diamond cubic silicon, Pt–Sn defect pair (PtSi–SnSi), total magnetic moment 0 μB for q = 0 and 1 μB for q = -1 by HISS (remark: the spin is unsure; such values missed their lab check) -> FWHM at 0 K of the luminescence from electron capture by a centre of charge 0 0.11 eV, 0 K emission peak width (FWHM) for capture of a VBM hole by the -1 charge state 0.12 eV
4H-silicon carbide, O interstitial defect (O<sub>i</sub>), spin state with total moment 1 μB for defect charge -1 and 0 μB for defect charge -2, metastable form of the defect at charge -1 by HISS (remark: one charge is never the lowest (negative U); such values missed their lab check) -> 0 K emission peak width (FWHM) for capture of a VBM hole by the -2 charge state 0.28 eV
monoclinic hafnia (P2<sub>1</sub>/c), Ni incorporated on the Hf sublattice (NiHf), total magnetic moment 1 μB for q = +1 and 2 μB for q = 0 by HISS (remark: the same atoms are lower as another defect; the spin is unsure; such values missed their lab check) -> FWHM at 0 K of the luminescence from electron capture by a centre of charge +1 0.63 eV
α-quartz SiO2 (P3221), interstitial F next to interstitial H, net spin 1 μB at charge +1 and 0 μB at charge 0, in a metastable form at charge 0 by DD-r²SCAN (remark: such values missed their lab check) -> FWHM at 0 K of the luminescence from electron capture by a centre of charge +1 0.89 eV
hexagonal gallium(III) nitride, Mn incorporated on the Ga sublattice (MnGa), total magnetic moment 4 μB for q = 0 and 5 μB for q = -1 by DFT-HSE06 (remark: such values missed their lab check) -> FWHM at 0 K of the luminescence from electron capture by a centre of charge 0 0.52 eV, 0 K emission peak width (FWHM) for capture of a VBM hole by the -1 charge state 0.45 eV
monoclinic ZrO2 (P21/c), Te on O's site, on the O site with 4 Zr neighbours at a mean 2.21 Å, net spin 1 μB at charge +5 and 0 μB at charge +4, in a metastable form at charge +4 by DD-r²SCAN (remark: it has rearranged away from the named sites; one charge is never the lowest (negative U); an unsure charge correction; the host also self-traps holes; such values missed their lab check) -> 0 K emission peak width (FWHM) for capture of a VBM hole by the +4 charge state 0.45 eV
β-silicon nitride (P6<sub>3</sub>/m), Sb incorporated on the Si sublattice (SbSi), spin state with total moment 1 μB for defect charge 0 and 0 μB for defect charge -1, metastable form of the defect at charge -1 by DFT-HSE06 (remark: one charge is never the lowest (negative U); such values missed their lab check) -> FWHM at 0 K of the luminescence from electron capture by a centre of charge 0 0.53 eV, 0 K emission peak width (FWHM) for capture of a VBM hole by the -1 charge state 0.56 eV
monoclinic gallium(III) oxide, Ga self-interstitial (Ga<sub>i</sub>), total magnetic moment 0 μB for q = +3 and 1 μB for q = +2 by DFT-HSE06 (remark: one charge is never the lowest (negative U); the host also self-traps holes; such values missed their lab check) -> 0 K emission peak width (FWHM) for capture of a VBM hole by the +2 charge state 0.62 eV